r2SCAN gives Co4Cu3Ni (space group R-3m) a volume of 11.0 A^3/atom.
SevenNet-l3i5 (machine-learned potential) gives CCrHfZr (space group P-6m2) a volume of 15.6 A^3/atom.
r2SCAN predicts that BaSr2Li4 (space group Immm) has a volume of 39.6 A^3/atom.
PBEsol predicts that Ge5Se7 (space group C2/m) has a volume of 22.1 A^3/atom.
r2SCAN+rVV10+SOC predicts that C4H12F4O2Te2Pb2 (space group P-1) (at 4.5 GPa) has a volume of 10.1 A^3/atom.
MACE-MPA-0 (machine-learned potential) gives Fe4Co3Pd (space group I4/mmm) (remark: doubtful: it relaxed to a cell whose proportions differ from the given one's by over 8%) a volume of 12.3 A^3/atom.
rev-vdW-DF2 gives NaO7S2Ta (space group Cmcm) a volume of 13.7 A^3/atom.
PBEsol gives Ba2CdCu2Mg4Zn (space group P4mm) a volume of 24.8 A^3/atom.